Simulation summary

[PET-OMat-S (machine-learned potential)] Si6Ge5Sn in No. 156, -1% strain applied along the [0001] axis: strain energy Es = 0.990 meV per atom, σ (uniaxial, tension positive) = -1.377 GPa
[PBE+U] YMn4Pd3O12 in No. 204: a-axis lattice constant = 7.527 angstrom
[DFT (LDA)] AlAs: computed smallest direct gap = 2.099 eV [lab value: smallest direct gap = 3.14 eV (zincblende, 300 K, transmission)]
[DFT-PBEsol] VNiSi in No. 216: frequency of the lowest Γ-point optical mode (negative values denote imaginary frequencies) = 283.1 cm⁻¹
[PET-MAD-S 1.6+D3(BJ) (machine-learned potential)] MgZn4SeTe4 in No. 44: atomic volume = 28 Å^3/atom
[SevenNet-l3i5 (machine-learned potential)] Li4SnH4 in No. 87 (remark: doubtful: it relaxed to a cell whose proportions differ from the given one's by over 8%): atomic volume = 11 Å^3/atom
[DFT-PBE] AlSc2N3 in No. 71, +1% strain along the [001] axis, no transverse cell relaxation: strain energy Es = 1.354 meV per atom, σ (uniaxial, tension positive) = 4.326 GPa
[HSE06@PBE] GeSi5N8 in No. 6, -3% biaxial strain in (001), no Poisson relaxation: computed smallest direct gap = 6.169 eV
[DFT-PBE] CoCuIn3 in No. 156, -1% (11-20) biaxial strain: density of states N(E) averaged over approximately EF ± 0.2 eV = 0.413 states/eV per atom, strain energy Es = 1.919 meV per atom, average in-plane normal stress (+ tensile, − compressive) = -1.597 GPa
[DFT-r2SCAN] HgZn3Se2Te2 in No. 25, -0.5% (001) biaxial strain: a-axis lattice constant = 4.213 angstrom, unit-cell edge length b = 4.232 angstrom, lattice parameter c = 12.14 angstrom, crystallographic density Dx = 6.209 g/cm3, mean distance to the closest neighbouring atom = 2.550 angstrom, shortest Hg–neighbor distance in the first coordination shell = 2.680 angstrom
[SCAN] LaY in No. 187, +2.4% (0001) biaxial strain (remark: doubtful): strain energy Es = 6.362 meV per atom
[PET-OMat-S (machine-learned potential)] TiMoN2 in No. 187: formation energy = -1.1 eV atom⁻¹
[DFT-PBEsol] ScInGa2O6 in R3, +1.5% biaxial strain in the (0001) plane: strain energy Es = 5.532 meV per atom, average in-plane normal stress (+ tensile, − compressive) = 5.641 GPa
[DFT-PBE] Co3NiSi8 in No. 65, +2% (010) biaxial strain: density of states N(E) averaged over approximately EF ± 0.4 eV = 0.281 states/eV per atom, strain energy Es = 6.440 meV per atom, average in-plane normal stress (+ tensile, − compressive) = 4.035 GPa
[DFT-r2SCAN] Cu2CdSnO4 in I4mm: density of states N(E) averaged over approximately EF ± 0.2 eV = 0.379 states/eV per atom
[PET-OMat-S (machine-learned potential)] In2NiAg in No. 216: atomic volume = 19 Å^3/atom